Computed values

When Sc$_{3}$BBi (Pm$\bar{3}$m, no. 221) is calculated with MACE-MPA-0 (machine-learned potential), the longitudinal wave velocity of the polycrystalline aggregate is 4.791 km/s, the speed of sound (shear waves, polycrystal) is 2.951 km/s and the elastic Debye temperature θ$_{D}$ is 354.3 K.